{"formula": "In4PAsSb2", "sg": "P3m1", "case": "point defect Se_As, site fraction 1/4", "xc": "MACE-MPA-0+D3(BJ) (machine-learned potential)", "substitution energy [eV]": -0.39}
{"formula": "Rh5PtAl6 intermetallic", "sg": "C2/m", "case": "point defect Pb_Al (next to 6 Al, 2 Pt and 6 Rh), site fraction 1/18", "xc": "r2SCAN meta-GGA", "substitution energy [eV]": 3.85}
{"formula": "Y2VO5", "sg": "C2/c", "case": "In substituting for V, 1 in 4", "xc": "r²SCAN+rVV10", "remark": "doubtful: it includes the strain energy of another functional's geometry", "substitution energy [eV]": 3.02}
{"formula": "Rh", "sg": "Fm-3m", "case": "Ru substituting for Rh, 1 in 27", "xc": "r²SCAN+rVV10", "substitution energy [eV]": -0.05}
{"formula": "ordered Sn0.2Si0.8", "sg": "Cm", "case": "point defect B_Si (site 2 of 5), site fraction 1/24", "xc": "HSE06 hybrid DFT", "remark": "doubtful: it includes the strain energy of another functional's geometry", "substitution energy [eV]": 1.03}
{"formula": "LaZnSbS", "sg": "R-3m", "case": "point defect Sc_La, site fraction 1/8", "xc": "HSE06 hybrid DFT", "remark": "doubtful: it includes the strain energy of another functional's geometry", "substitution energy [eV]": 1.22}
{"formula": "TiPd2 intermetallic", "sg": "I4/mmm", "case": "point defect As_Pd, site fraction 1/18", "xc": "r²SCAN+D3(BJ)", "remark": "doubtful: it includes the strain energy of another functional's geometry", "substitution energy [eV]": -0.70}
{"formula": "yttrium silver zirconium sulfide YAgZrS4", "sg": "Imma", "case": "point defect As_S (next to 1 Ag, 2 Y and 1 Zr), site fraction 1/16", "xc": "HSE06 hybrid DFT", "remark": "doubtful: it includes the strain energy of another functional's geometry", "substitution energy [eV]": 3.15}